Computed values

With vdW-DF3-opt1, we obtain for orthorhombic CdAuRbS₂ (001) (Pcca) (3.5 Å film) an ionization energy of 5.07 eV.
Calculations on orthorhombic ZrPbF₆ (110) (Cmme) (15.6 Å film) with r²SCAN+rVV10 yield an ionization energy of 8.64 eV.
With r²SCAN+D3(BJ), we obtain for a 2D slab of monoclinic N₂SI₂ (P2₁/c) (2 layers) an ionization energy of 5.73 eV.
With HISS, we obtain for a 2D slab of monoclinic InBiTe₃ (P2₁/m) (1 layer) an ionization energy of 5.74 eV.